DFT results

| Compound | System | Theory | Remark | Result |
|---|---|---|---|---|
| monoclinic HfO$_{2}$ | fluorine interstitial paired with a substitutional barium impurity at the hafnium site, net charge -1, at the O lattice position having 3 Hf atoms 2.04 to 2.14 Å away | DFT (r2SCAN) | - | QTAIM charge of a single O atom 3.1 Å away from the defect centre -1.27 e; QTAIM charge of a single O atom 3.2 Å away from the defect centre -1.35 e; QTAIM charge of a single O atom 3.5 Å away from the defect centre -1.34 e; QTAIM charge of a single O atom 3.6 Å away from the defect centre -1.35 e; ⟨q$_{Bader}$⟩ over 2 O atoms at 3.9 Å from the defect centre -1.35 e; QTAIM charge of a single O atom 4.0 Å away from the defect centre -1.29 e |
| hydroxyl-covered monoclinic ZrO$_{2}$($\bar{1}$11) with a bridging OH density of 4.5 × 10¹⁴ cm⁻² | surface O atom (bonded to 2 Zr, and to Hf of the adsorbate; 0.4 Å below the adsorbate-free surface's top heavy atom) beside the adsorbed product of the step O-H* + O-Hf(NMe2)3* → (O)2Hf(NMe2)2* + HNMe2 (earlier: Hf(NMe2)4 binds at O-H and loses NMe2 as HNMe2), adsorption density 0.75 nm⁻² | r2SCAN on r2SCAN+rVV10 geometries | the product may have lower forms | ground-state q$_{Bader}$(O) -1.28 e; Bader charge on core-ionised O, counting the hole's positive charge -0.79 e |